DFT results

Crystal, Symmetry, System, Theory, Surface energy γ [J m⁻²]
(11-20)-oriented BiC2GeHf4 surface, "P-6m2, #187", film 5.0 angstroms in thickness, PET-OMAD-S (machine-learned potential), 2.06